Simulation summary

| crystal | case | method | remark | result |
|---|---|---|---|---|
| Ge33.33O66.67 glass | copper in an interstitial position (Cu_i) | HSE06 | this method missed its lab check; a learned potential made the glass | standard deviation over sites of the vertical charge transition level above the VBM, charge 0 to +1 0.53 eV |
| Si0.4286N0.5714 glass | nitrogen-site vacancy (VN) | HSE06 | this method missed its lab check in oxides; a learned potential made the glass; only 5 of 12 sites gave a value | standard deviation over sites of the vertical charge transition level above the VBM, charge +1 to 0 0.29 eV |
| O75W25 glass | manganese-on-tungsten substitution (MnW) | HSE06 | this method missed its lab check; a learned potential made the glass | standard deviation over sites of the vertical charge transition level above the VBM, charge -2 to -1 0.47 eV; standard deviation over sites of the vertical charge transition level above the VBM, charge -3 to -2 1.21 eV; standard deviation over sites of the vertical charge transition level above the VBM, charge -4 to -3 0.35 eV |
| O66.67Si33.33 glass | nickel-on-silicon substitution (NiSi) | HSE06 | this method missed its lab check; a learned potential made the glass; HSE06 spreads holes too much in silica; often inside a band | standard deviation over sites of the vertical charge transition level above the VBM, charge 0 to +1 0.24 eV |